First-principles data

Crystal, Space group, Method, Compression modulus [GPa]
Sm2InTe, Cmcm, r2SCAN, 61